With HSE06, we obtain for an O vacancy near the interface of m-ZrO2(001) on a-SiO2 (d = 1.8 Å from interface 2 into the monoclinic ZrO2 layer, site with 3 Zr nearest neighbours) (remark: one site in one model; not converged with the cell's size; this method missed its lab check) a trap energy above the monoclinic ZrO2 valence band, +2/+1 transition of 4.12 eV, a (+2/+1) charge transition level below the CBM of monoclinic ZrO2 of 1.09 eV, a trap energy ET − EV for the +2/+1 transition, with respect to the a-SiO2 valence band of 4.74 eV and an energy from the +2/+1 transition level up to the amorphous SiO2 CBM of 2.73 eV.